Computed values

Crystal, Symmetry, Theory, Computed bandgap [eV]
LiSrTiF6, "Cc, #9", HSE06, 3.4